First-principles data

Compound & Method & Remark & Result \\
\hline
amorphous Si66Y34 oxynitride with 40% N & hybrid DFT (HSE06) & a learned potential made the glass & computed E$_{g}$ (with band tails) 4.550 eV \\
a-W$_{76}$Al$_{18}$Nb$_{6}$ & DFT (r2SCAN) & a learned potential made the glass; some cells are partly ordered; this method failed its lab check & total thermal conductivity λ at T = 100 K 1.91 W/m-K; total thermal conductivity λ at T = 150 K 2.70 W/m-K; total thermal conductivity λ at T = 200 K 3.46 W/m-K; total thermal conductivity λ at T = 250 K 4.22 W/m-K; total thermal conductivity λ at T = 400 K 6.53 W/m-K; total thermal conductivity λ at T = 500 K 8.14 W/m-K \\